First-principles data

Formula & Space group & Case & Functional & Remark & Result \\
\hline
N on O's site in amorphous InGaZnO4 & - & at an O site originally bonded to Ga at 1.85 Å, Zn at 2.05 Å, In at 2.16 Å, In at 2.55 Å & HSE06 (relaxed in HSE06) & a learned potential made the glass; not checked against measurements, and a related check on crystals missed; the RPA puts such levels lower in energy; one site in one model & transition level below conduction band (+1/-1) 0.87 eV \\
α-quartz silicon(IV) oxide & #154 & boron atom occupying a silicon lattice site, charge 0, spin 1/2, about C1 symmetry, nucleus: B with 3 O at 1.37 Å, part of the defect, 2.39 Å from the atom with the most spin & DD-PBE0 on HSE06 geometries & - & isotropic ¹¹B hyperfine coupling a 0.00 MHz; axial ¹¹B hyperfine coupling b (A∥ = a + 2b) 1.46 MHz; quadrupole coupling eQVzz/h of ¹¹B 3.52 MHz; net spin on the atom (in its Voronoi cell) -0.002 electrons \\